an unsupported (101) nanosheet comprising 6 cationic layers of t-HfO₂ (P42/nmc) (Miller indices based on a 3.6 × 3.6 × 5.2 Å unit cell, unpassivated, 1 Be_Hf + 1 V_O per 45 Å² cell, Be in the first subsurface cation layer) was studied in PBEsol on r2SCAN+rVV10 geometries (remark: the same calculation in r2SCAN+rVV10 missed its lab check; the doped film is only metastable; the doped film is only metastable with the dopants in the middle), where its segregation energy from the film's middle (negative if favorable) equals -1.488 eV per Be.